| compound | symmetry | case | theory | remark | result |
|---|---|---|---|---|---|
| Al6 Ta1 | - | (101) film, about 8 Å thick ({771} on the underlying cubic axes), with In for the outermost Al | DFT (r2SCAN) | - | electronic density of states near the Fermi level (within about 0.2 eV) 0.499 states/eV per atom |
| MgCd2Sc6In3 | C2/m | - | DFT (r2SCAN) | - | electronic density of states near the Fermi level (within about 0.4 eV) 0.726 states/eV per atom; Voigt–Reuss–Hill shear modulus 34.30 GPa; E_Hill 88.58 GPa; Poisson's ratio from the Hill-averaged bulk and shear moduli 0.291; speed of sound (longitudinal, polycrystalline) 4.651 km s⁻¹; polycrystalline transverse sound velocity 2.524 km s⁻¹ |
| Ag1 In1 S3 Ti1 | - | (010) film, about 8 Å thick (on the ordered crystal's own axes), with Hg for the outermost In | DFT (r2SCAN) | - | work function 5.04 eV |
| SrNiTeO6 | P312 | - | SevenNet-0 (machine-learned potential) | - | second-order elastic constant C44 31.47 GPa; Poisson's ratio from the Hill-averaged bulk and shear moduli 0.329; speed of sound (longitudinal, polycrystalline) 5.132 km s⁻¹; polycrystalline transverse sound velocity 2.591 km s⁻¹; Debye temperature from elastic constants 361.4 K |
| B2 RuAl | Pm-3m | Sc substituting for Ru, 1 in 16 | DFT-PBEsol | - | substitution energy E_sub 0.37 eV |
| stannite Cu2CdSiTe4 | I-42m | Re replacing Cd (ReCd), 1 in 4 | DFT-PBEsol | doubtful: the moment doesn't fit the electron count, so bands are partly filled on this k-mesh | calculated HOMO-LUMO gap 0.000 eV |
| Ga2 Mg1 N4 Sn1 | I-42m | Bi replacing Sn (BiSn), 1 in 4 | DFT-PBEsol | doubtful | net spin magnetization integrated over the cell 0.110 μB; maximum atom-resolved spin moment 0.016 μB |
| ordered ScSe0.25S0.75 | P6_3/mmc | neutral Sc-site vacancy (VSc) (next to 3 S and 3 Se), 48-atom cell | DFT (LDA) | - | electronic density of states near the Fermi level (within about 0.4 eV) 0.462 states/eV per atom |
| Ga2 Ni1 Sc6 | P-62m | neutral Ga-site vacancy (VGa), 27-atom cell, from the pure elements | GAM | doubtful: it includes the strain energy of another functional's geometry | E_form 2.66 eV |
| BiInO3 | Pna21 | (100) surface, 6.0 Å film | PBEsol+D3 | - | valence band maximum below the vacuum level 6.09 eV |
| tolbachite (CuCl2) | C2/m | sheet, 2 layers | rev-vdW-DF2 | - | mean nearest-neighbour distance 2.286 Å; vertical height h between the lowest and highest atoms 8.473 Å; average layer-to-layer distance 5.722 Å |
| Co1 Ni2 Ru1 | R-3m | (10-10) surface, 6.6 Å film | hybrid DFT (HSE06) | doubtful: it includes the strain energy of another functional's geometry | surface energy σ 1.66 J/m^2 |
| Ca1 Mg11 Pd1 | C2/m | Cd replacing Mg (CdMg) (next to 10 Mg), 4.55% Cd | hybrid DFT (HSE06) | - | electronic density of states near the Fermi level (within about 0.4 eV) 0.409 states/eV per atom |
| Al1 Mg2 Rh2 | P4/mbm | neutral Rh-on-Al antisite defect (RhAl), 40-atom cell, from the pure elements | r2SCAN+rVV10 | doubtful: it includes the strain energy of another functional's geometry | E_form 2.43 eV |
| C3 N4 Nb4 W3 | P3m1 | - | DFT (r2SCAN) | - | a 2.939 Å; c 20.06 Å |
| Ge5 Ni1 Pt4 Ti5 | Cm | neutral O in an interstitial position (O_i), 45-atom cell, from the pure elements | DFT (r2SCAN) | - | E_form -0.55 eV |